First-principles data

GGA-PBEsol gives the band of the O-H stretch of weakly hydrogen-bonded OH bonded to Si (one mode per cell) at the reacting site after the step O-SiMe3* + Sn(NMe2)4 → O-Sn(NMe2)3* + SiMe3(NMe2) (earlier: SiMe3(NMe2) binds at O-H and loses NMe2 as HNMe2) on α-cristobalite SiO2(101) with a single-silanol density of 4.9 nm⁻² (slab model with a cell area of 1.6 nm²) (remark: the product may have lower forms) an average length of the stretching bonds of 0.984 Å.